Calculations on an O atom (bonded to 1 In, 1 Ga and 2 Zn; 3.08 Å from the defect) at an O vacancy holding two H (charge +2; as one H on metal and a hydroxyl; the missing O was bonded to 1 Ga and 2 Zn; nearest metals Ga at 1.8 Å, Zn at 2.5 Å, Zn at 2.8 Å, In at 3.1 Å and Ga at 3.7 Å) in amorphous InGaZnO4 with a low mass density of 4.75 g cm⁻³ with HSE06 on r2SCAN geometries (remark: such values missed their lab check; a learned potential made the glass) yield a ¹⁷O quadrupole coupling C_Q (eQV_zz/h) of 1.81 MHz.